Simulation summary

r2SCAN run on scandium bismuth sulfide Sc2BiS [R-3m] finished: main component Vzz of the EFG tensor at Sc = -0.14 ×10²¹ V/m², η of the EFG at Sc = 0.00, Sc quadrupolar coupling constant CQ (absolute value) = 0.755 MHz, highest NQR transition frequency for Sc = 0.162 MHz, main component Vzz of the EFG tensor at Bi = -9.85 ×10²¹ V/m², η of the EFG at Bi = 0.00
r2SCAN run on Zr3Ni2RhAl3 [P-62m] finished: main component Vzz of the EFG tensor at Zr = 2.27 ×10²¹ V/m², η of the EFG at Zr = 0.48, Zr quadrupolar coupling constant CQ (absolute value) = 9.68 MHz, highest NQR transition frequency for Zr = 2.79 MHz, main component Vzz of the EFG tensor at Ni = 5.91 ×10²¹ V/m², η of the EFG at Ni = 0.00
r²SCAN+rVV10 run on TiAs2Te6 [C2/m] finished: main component Vzz of the EFG tensor at Ti = 1.53 ×10²¹ V/m², η of the EFG at Ti = 0.90, Ti quadrupolar coupling constant CQ (absolute value) = 9.15 MHz, highest NQR transition frequency for Ti = 1.79 MHz, main component Vzz of the EFG tensor at As = -4.99 ×10²¹ V/m², η of the EFG at As = 0.24
r²SCAN+rVV10 run on zirconium tantalum selenide Zr2TaSe6 [C2/m] finished: main component Vzz of the EFG tensor at Zr = -3.54 ×10²¹ V/m², η of the EFG at Zr = 0.35, Zr quadrupolar coupling constant CQ (absolute value) = 15.1 MHz, highest NQR transition frequency for Zr = 4.42 MHz, main component Vzz of the EFG tensor at Ta = -14.5 ×10²¹ V/m², η of the EFG at Ta = 0.61
r2SCAN run on ScGaO3 [P63/mmc] finished: main component Vzz of the EFG tensor at Sc = 4.58 ×10²¹ V/m², η of the EFG at Sc = 0.00, Sc quadrupolar coupling constant CQ (absolute value) = 24.4 MHz, highest NQR transition frequency for Sc = 5.22 MHz, main component Vzz of the EFG tensor at Ga = -3.98 ×10²¹ V/m², η of the EFG at Ga = 0.00
r²SCAN+U run on lithium manganese chloride Li5MnCl8 [Cmmm] finished: main component Vzz of the EFG tensor at Mn = -3.89 ×10²¹ V/m², η of the EFG at Mn = 0.02, Mn quadrupolar coupling constant CQ (absolute value) = 31.0 MHz, highest NQR transition frequency for Mn = 9.30 MHz
r2SCAN run on Ba2CaBiO6 [R-3] finished: main component Vzz of the EFG tensor at Ba = 3.79 ×10²¹ V/m², η of the EFG at Ba = 0.00, Ba quadrupolar coupling constant CQ (absolute value) = 21.6 MHz, highest NQR transition frequency for Ba = 10.8 MHz, main component Vzz of the EFG tensor at Ca = 0.76 ×10²¹ V/m², η of the EFG at Ca = 0.00
r²SCAN+rVV10 run on PbBiO5N [Cm] finished: main component Vzz of the EFG tensor at Pb = -12.9 ×10²¹ V/m², η of the EFG at Pb = 0.39, main component Vzz of the EFG tensor at Bi = -32.1 ×10²¹ V/m², η of the EFG at Bi = 0.23, Bi quadrupolar coupling constant CQ (absolute value) = 327 MHz, highest NQR transition frequency for Bi = 54.3 MHz
r2SCAN run on intermetallic Ag3Au8Zn2 [Cmmm] finished: main component Vzz of the EFG tensor at Zn = -4.05 ×10²¹ V/m², η of the EFG at Zn = 0.25, Zn quadrupolar coupling constant CQ (absolute value) = 11.9 MHz, highest NQR transition frequency for Zn = 3.54 MHz
r2SCAN run on rhodium bismuth arsenide RhBiAs [P21/c] finished: main component Vzz of the EFG tensor at Rh = -3.91 ×10²¹ V/m², η of the EFG at Rh = 0.85, main component Vzz of the EFG tensor at Bi = -24.5 ×10²¹ V/m², η of the EFG at Bi = 0.94, Bi quadrupolar coupling constant CQ (absolute value) = 250 MHz, highest NQR transition frequency for Bi = 38.4 MHz
r²SCAN+rVV10 run on Sr2ZnSbP [P21/m] finished: main component Vzz of the EFG tensor at Zn = 11.7 ×10²¹ V/m², η of the EFG at Zn = 0.58, Zn quadrupolar coupling constant CQ (absolute value) = 34.7 MHz, highest NQR transition frequency for Zn = 9.82 MHz, main component Vzz of the EFG tensor at Sb = 7.19 ×10²¹ V/m², η of the EFG at Sb = 0.71
r²SCAN+rVV10 run on α-Ti(HAsO4)2·H2O finished: main component Vzz of the EFG tensor at Ti = -0.43 ×10²¹ V/m², η of the EFG at Ti = 0.67, Ti quadrupolar coupling constant CQ (absolute value) = 2.56 MHz, highest NQR transition frequency for Ti = 0.522 MHz